DFT results

CCSD(T)//ωB97X-D3(BJ) gives the gas-phase dissociative ionization e⁻ + ZnEt(NCO) → ZnEt + NCO⁺ + 2 e⁻ (remark: not checked against measurements) a 0 K thermochemical threshold energy of 16.39 eV.